Calculated properties

## HfPd2Ag [P4/mmm], zirconium incorporated on the hafnium sublattice, substituted fraction x = 1/8
rev-vdW-DF2 results
density of states N(E) averaged over approximately EF ± 0.4 eV: 0.370 states/eV per atom

## CoAu2Cu3Sn6 [P3m1], neutral tin-site vacancy (site 3 of 6), cell size N_atoms = 36
DFT-r2SCAN results
density of states N(E) averaged over approximately EF ± 0.4 eV: 0.431 states/eV per atom

## Ga3Al3N4P2 [P3m1], neutral antisite gallium on the phosphorus sublattice (site 1 of 2), relative to the pure elements, supercell of 36 atoms
DFT-HSE06 results
remark: doubtful: it includes the strain energy of another functional's geometry
formation energy E_f: 2.11 eV

## Lu2BiO2(101) [I4/mmm], film thickness 7.2 Å
HSEsol results
calculated energy band gap: 0.00 eV
experimental value: bulk Lu2BiO2 (ThCr2Si2 type, I4/mmm): band gap 0 eV (a metal, no gap)

## TiNi4P2 [P42/mnm]
DFT-PBEsol results
density of states N(E) averaged over approximately EF ± 0.4 eV: 0.756 states/eV per atom
G_VRH: 82.20 GPa
E_VRH: 218.9 GPa
C11: 305.8 GPa
C12: 157.8 GPa
C13: 179.2 GPa

## Ba2LaTi3O9 [P2/m]
r2SCAN+D3(BJ) results
density of states N(E) averaged over approximately EF ± 0.4 eV: 0.229 states/eV per atom

## SrMoO4 [P21/c], V substituting for Mo, 1 in 4
HISS results
calculated energy separation between the highest filled and lowest empty states: 3.706 eV
total spin moment per cell: 1 μ_B
largest on-site spin moment: 0.815 μ_B

## Hf3TiN4 [P4/mmm], neutral hafnium-site vacancy (site 2 of 2), relative to the pure elements, supercell of 32 atoms
MACE-MPA-0 (machine-learned potential) results
formation energy E_f: 2.27 eV